rev-vdW-DF2 predicts that the surface reaction Ta(CH₃O)₂_ads + H_ads → Ta(CH₃O)_ads + CH₃OH_ads on Si-terminated TaSi₂(10-12) (remark: a lower path, on which other bonds change too, may exist) has a tantalum-oxygen distance in the activated complex (bond being broken) of 3.04 Å, an O–H distance in the transition state, forming bond of 1.38 Å, an absolute value of the transition-state imaginary frequency, frozen slab of 1000 cm-1, a net Bader charge of the adsorbate at the transition state of 0.12 e and a zero-point vibrational energy correction to the forward reaction barrier of -0.08 eV.

rev-vdW-DF2 predicts that the reaction Ta(CH3OH)N* → TaN* + CH3OH* on N-terminated ε-TaN(10-11) (remark: the barrier may be far too high, as the path may not begin at the reactant's lowest pose) has a tantalum-oxygen distance in the activated complex (bond being broken) of 2.88 Å, an absolute value of the transition-state imaginary frequency, frozen slab of 94 cm-1, a net Bader charge of the adsorbate at the transition state of 0.29 e and a zero-point vibrational energy correction to the forward reaction barrier of -0.01 eV.